Calculations on NH3 adsorbed on a full inhibitor layer of butanethiol (bound by BuSH → C4H9* + S* + ½ H2; 2.7 per nm²) on bare W(110) (1.48 nm² cell) with r2SCAN+rVV10 (remark: includes a rearrangement of the surface) yield a minimum N(molecule)–W(surface) distance of 2.30 Å and a net charge of the adsorbed molecule by Bader charge analysis of 0.05 e.